Simulation summary

When monoclinic tantalum pentoxide [C2/m] (+0.8% uniaxial strain along [010]) is calculated with DFT-PBEsol, the energy relative to the unstrained cell is 0.390 meV/atom and the uniaxial stress, positive in tension is 0.498 GPa. When monoclinic In2GeSiO7 [Cm] (+3% biaxial strain in the (001) plane, other dimensions held) is calculated with MACE-MPA-0 (machine-learned potential), the energy relative to the unstrained cell is 19.79 meV/atom and the mean in-plane stress, positive in tension is 7.727 GPa. We ran DFT (LDA) on aurivilliusite (Hg2OI) (-0.8% uniaxial strain along [100]) and found that its energy relative to the unstrained cell is 0.303 meV/atom and its uniaxial stress, positive in tension is -0.465 GPa. When monoclinic Ge2Sb2S5 [Cm] (+1.6% uniaxial strain along [001], other dimensions held) is calculated with PET-OMAD-S (machine-learned potential), the energy relative to the unstrained cell is 1.353 meV/atom and the uniaxial stress, positive in tension is 1.069 GPa.